Simulation summary

| Crystal | System | Method | Remark | Result |
|---|---|---|---|---|
| O vacancy in a stack of monoclinic ZrO<sub>2</sub>(010) sandwiched between TiN(001) electrodes | monoclinic ZrO<sub>2</sub> region, 4.6 Å away from the last atomic plane of the electrode at interface 1, bonded to 3×Zr, 9.2×10¹³ cm⁻² | LAK | one site in one model; includes another atom's leaving its site; not checked against measurements | formation energy with the electron reservoir at the electrode Fermi level and O<sub>2</sub> molecules as the atomic reservoir 5.96 eV; scavenging energy to move this site's O into the electrode (negative if favourable) (on an inner site of the electrode's N in its middle plane, which is pushed towards the interface or into it) 7.59 eV; scavenging energy for moving this site's O into an existing N vacancy in the electrode (negative = favourable) 1.49 eV; reaction energy for moving this site's oxygen atom to the nearer interface (negative = exothermic) 0.39 eV |
| vacancy on an O site in a stack of m-HfO<sub>2</sub>(001) with TaC(001) electrodes on both sides | monoclinic HfO<sub>2</sub> region, 6.3 Å away from the last atomic plane of the electrode at interface 2, bonded to 3×Hf, 7.5×10¹³ cm⁻² | LAK | one site in one model; not checked against measurements | formation energy with the electron reservoir at the electrode Fermi level and O<sub>2</sub> molecules as the atomic reservoir 6.40 eV; E<sub>scav</sub>(O), this site → interstitial in the electrode interior (negative = exothermic) 8.08 eV; scavenging energy for moving this site's O into an existing C vacancy in the electrode (negative = favourable) 3.74 eV; reaction energy for moving this site's oxygen atom to the nearer interface (negative = exothermic) 1.42 eV |
| O vacancy in W(110)/a-Al<sub>2</sub>O<sub>3</sub>/W(110) with Δn_O = +6.2 nm⁻² | distance to the outermost electrode plane 1.3 Å, interface 1, neighbours: 1 Al, 3 W, sheet density 8.8×10¹³ cm⁻² | LAK | one site in one model; includes a wider rearrangement of the stack; not checked against measurements | formation energy with the electron reservoir at the electrode Fermi level and O<sub>2</sub> molecules as the atomic reservoir 4.16 eV; E<sub>scav</sub>(O), this site → interstitial in the electrode interior (negative = exothermic) 4.95 eV; reaction energy for moving this site's oxygen atom to the nearer interface (negative = exothermic) -0.14 eV |
| an O vacancy in a stack of monoclinic HfO2(010) between TiN(001) electrodes with 7.5 more O per nm² | 4.1 Å from the electrode's outer plane at interface 1, in the monoclinic HfO2, at a site bonded to 3 Hf, 9.4×10¹³ per cm² | r²SCAN | one site in one model; the defect moves or rebonds away from this site; includes another atom's leaving its site; only metastable here; includes a wider rearrangement of the stack; not checked against measurements | formation energy with the electron reservoir at the electrode Fermi level and O<sub>2</sub> molecules as the atomic reservoir 1.95 eV; scavenging energy of this site's O into the electrode onto an inner N site, the displaced N moving towards or into the interface (negative if favorable) 1.26 eV; scavenging energy for moving this site's O into an existing N vacancy in the electrode (negative = favourable) -3.23 eV; reaction energy for moving this site's oxygen atom to the nearer interface (negative = exothermic) -0.35 eV |
| N-for-O substitution in a monoclinic HfO<sub>2</sub>(010) stack with W(110) electrodes on both sides | monoclinic HfO<sub>2</sub> region, 9.8 Å away from the last atomic plane of the electrode at interface 1, bonded to 3×Hf, 9.4×10¹³ cm⁻² | HSE | one site in one model; not checked against measurements | defect formation energy at the electrode Fermi level, referenced to N<sub>2</sub> and O<sub>2</sub> molecules 3.76 eV |
| interstitial O in a heterostructure of amorphous Ta<sub>2</sub>O<sub>5</sub> between TiN(001) electrodes | 1.9 Å from the terminating plane of the electrode at interface 1, density per area 8.6×10¹³ cm⁻² | LAK | one site in one model; the defect moves or rebonds away from this site; not checked against measurements | formation energy with the electron reservoir at the electrode Fermi level and O<sub>2</sub> molecules as the atomic reservoir -3.43 eV |
| Al substituting for Hf in a stack of amorphous HfO<sub>2</sub> sandwiched between TaN(001) electrodes, with 4.8 nm⁻² of excess O | distance to the outermost electrode plane 2.7 Å, interface 1, neighbours: 1 N, 6 O, sheet density 8.0×10¹³ cm⁻² | HSE | one site in one model; includes a wider rearrangement of the stack; a hybrid's energy for a metal is a doubtful reference; not checked against measurements | E<sub>f</sub> at the electrode Fermi level, relative to fcc Al and hcp Hf 1.91 eV |
| interstitial O in a stack of amorphous SiO2 between Mo(110) electrodes with 1.8 more O per nm² | 3.3 Å inside the electrode from interface 1, 8.9×10¹³ per cm² | HSE | one site in one model; includes a wider rearrangement of the stack; not checked against measurements | formation energy with the electron reservoir at the electrode Fermi level and O<sub>2</sub> molecules as the atomic reservoir -0.61 eV |
| substitutional N at the O site in an amorphous SiO<sub>2</sub> stack between W(110) electrodes with 1.8 extra O/nm² | distance to the outermost electrode plane 1.3 Å, interface 1, neighbours: 1 Si, 2 W, sheet density 8.8×10¹³ cm⁻² | GGA-PBEsol | one site in one model; not checked against measurements | defect formation energy at the electrode Fermi level, referenced to N<sub>2</sub> and O<sub>2</sub> molecules 1.84 eV |
| V_O in an amorphous-Al<sub>2</sub>O<sub>3</sub> stack between TaN(001) electrodes | interface #1, 5.2 Å from the electrode's outermost atomic layer, in amorphous Al<sub>2</sub>O<sub>3</sub>, CN = 3 (Al), 8.0×10¹³/cm² | r²SCAN | one site in one model; includes a wider rearrangement of the stack; not checked against measurements | formation energy with the electron reservoir at the electrode Fermi level and O<sub>2</sub> molecules as the atomic reservoir 5.45 eV; reaction energy for moving this site's oxygen atom to the nearer interface (negative = exothermic) 0.11 eV |
| interstitial N in a stack of amorphous SiO2 between TiN(001) electrodes with 1.7 more O per nm² | 2.0 Å from the electrode's outer plane at interface 1, 8.6×10¹³ per cm² | LAK | one site in one model; not checked against measurements | formation energy with the electron reservoir at the electrode Fermi level and N<sub>2</sub> molecules as the atomic reservoir -0.09 eV |
| N_i in an Pt(111)/a-HfO<sub>2</sub>/Pt(111) stack | 0.9 Å from the terminating plane of the electrode at interface 1, density per area 9.9×10¹³ cm⁻² | GGA-PBEsol | one site in one model; not checked against measurements | formation energy with the electron reservoir at the electrode Fermi level and N<sub>2</sub> molecules as the atomic reservoir 0.14 eV |
| Si in place of Hf in the a-HfO<sub>2</sub> stack between Ti<sub>3</sub>AlC(001) electrodes | 3.2 Å from the electrode's outer plane at interface 1, in the amorphous HfO2, at a site bonded to 1 Al + 5 O, 7.2×10¹³ per cm² | r²SCAN | one site in one model; not checked against measurements | formation energy at the electrode Fermi level, referenced to Si and hcp Hf 3.63 eV |
| C on O's site in a stack of orthorhombic Hf0.5Zr0.5O2 between W(001) electrodes with 6.0 more O per nm² | outermost electrode layer at interface 1, site coordinated by 1 W + 2 Zr, 7.5×10¹³ cm⁻² | LAK | one site in one model; the defect moves or rebonds away from this site; not checked against measurements | energy to form the defect with electrons exchanged at the electrode Fermi level and atoms with graphite and free O<sub>2</sub> molecules 4.70 eV |
| Mo on Hf's site in a stack of monoclinic HfO2(010) between Mo(110) electrodes with 5.6 more O per nm² | 10.5 Å from the electrode's outer plane at interface 2, in the monoclinic HfO2, at a site bonded to 7 O, 9.4×10¹³ per cm² | r²SCAN | one site in one model; not checked against measurements | formation energy at the electrode's Fermi level (against bcc Mo and hcp Hf) 5.81 eV |
| H_i in an a-SiO<sub>2</sub> stack between TaN(001) electrodes with 4.0 O/nm² in excess | 1.6 Å from the terminating plane of the electrode at interface 1, density per area 8.0×10¹³ cm⁻² | r²SCAN | one site in one model; not checked against measurements | formation energy with the electron reservoir at the electrode Fermi level and H<sub>2</sub> molecules as the atomic reservoir 0.06 eV |
| Si substituting for Al in a stack of amorphous Al<sub>2</sub>O<sub>3</sub> sandwiched between TiN(001) electrodes, with 5.2 nm⁻² of excess O | distance to the outermost electrode plane 2.2 Å, interface 1, neighbours: 1 N, 5 O, sheet density 8.6×10¹³ cm⁻² | LAK | one site in one model; not checked against measurements | formation energy at the electrode's Fermi level (against Si and fcc Al) 1.81 eV |
| La occupying one Zr lattice site in an orthorhombic-phase Hf<sub>0.5</sub>Zr<sub>0.5</sub>O<sub>2</sub> stack with TiN(111) top and bottom electrodes and excess O at an areal density of 5.6 nm⁻² | interface 1, orthorhombic Hf<sub>0.5</sub>Zr<sub>0.5</sub>O<sub>2</sub> side, 5.2 Å from the electrode's outermost atomic plane, site with 7 bonds to O, sheet density 6.3×10¹³ cm⁻² | HSE | one site in one model; run without spin; a hybrid's energy for a metal is a doubtful reference; not checked against measurements | formation energy at the electrode Fermi level, referenced to dhcp La and hcp Zr -0.66 eV |
| O vacancy in Mo(110)/a-Al<sub>2</sub>O<sub>3</sub>/Mo(110) with Δn_O = +6.2 nm⁻² | distance to the outermost electrode plane 1.2 Å, interface 2, neighbours: 1 Al, 3 Mo, sheet density 8.9×10¹³ cm⁻² | r²SCAN | one site in one model; not checked against measurements | formation energy with the electron reservoir at the electrode Fermi level and O<sub>2</sub> molecules as the atomic reservoir 4.23 eV; E<sub>scav</sub>(O), this site → interstitial in the electrode interior (negative = exothermic) 3.09 eV; reaction energy for moving this site's oxygen atom to the nearer interface (negative = exothermic) 0.12 eV |